DFT results

Task: estimate the HSE result for HfIrPd (space group No. 63).
Answer: formation energy -0.86 eV/atom